Calculated properties

TiTa3Al2C2 (P3m1), neutral vacancy on the Ta sublattice (VTa) (site 2 of 3), 32-atom supercell by DFT-PBEsol -> average DOS within approximately ±0.4 eV of the Fermi level 0.351 states/eV per atom
FeB-type HfSi (Pnma), neutral Si self-interstitial (Si_i), 32-atom supercell by DFT-r2SCAN -> average DOS within approximately ±0.4 eV of the Fermi level 0.315 states/eV per atom
Cu2Al3 (P-3m1), neutral Cu self-interstitial (Cu_i), 45-atom supercell by r2SCAN+D3(BJ) -> average DOS within approximately ±0.4 eV of the Fermi level 0.216 states/eV per atom
CoPtNi (P4/nmm), substitutional Pd on the Pt site (PdPt), Pd doping level: 25% by optB86b-vdW -> average DOS within approximately ±0.4 eV of the Fermi level 1.293 states/eV per atom, spin polarization near the Fermi level -52.76 %, M_tot per cell 10.55 μB, max. atomic spin moment ms 1.757 μB
NbMoTe4 (P-6m2), +2.4% biaxial strain in the (0001) plane by rev-vdW-DF2 -> average DOS within approximately ±0.4 eV of the Fermi level 0.445 states/eV per atom
MoVS4 (P-6m2), Cl substituting for S (next to 3 Mo), 1 in 16 by DFT (LDA) -> average DOS within approximately ±0.4 eV of the Fermi level 0.430 states/eV per atom, M_tot per cell 0.001 μB, max. atomic spin moment ms 0.000 μB
fcc Cu, Co on a lattice site (CoCu), 1 of 27 replaced by DFT-PBE -> average DOS within approximately ±0.4 eV of the Fermi level 0.381 states/eV per atom, spin polarization near the Fermi level -24.04 %, M_tot per cell 0.647 μB, max. atomic spin moment ms 0.813 μB
Si3C (P-4m2) by DFT-PBEsol -> average DOS within approximately ±0.4 eV of the Fermi level 0.139 states/eV per atom
TaWS3Se (P3m1), substitutional Sb on the Se site (SbSe), 1 of 4 replaced by PBE+D3(BJ) (remark: doubtful) -> average DOS within approximately ±0.4 eV of the Fermi level 0.497 states/eV per atom
B32 LiGa, neutral vacancy on the Ga sublattice (VGa), 32-atom supercell by DFT-PBEsol -> average DOS within approximately ±0.4 eV of the Fermi level 0.165 states/eV per atom
NbWMo2S8 (Pmm2), Bi substituting for S (next to 1 Mo and 2 Nb), 1 in 16 by rev-vdW-DF2 -> average DOS within approximately ±0.4 eV of the Fermi level 0.250 states/eV per atom
ordered W0.75Mo0.25Ge0.25Si1.75 (I4mm), neutral antisite Ge on the W sublattice (GeW) (next to 2 Ge and 8 Si), 24-atom supercell by DFT-PBE -> average DOS within approximately ±0.4 eV of the Fermi level 0.299 states/eV per atom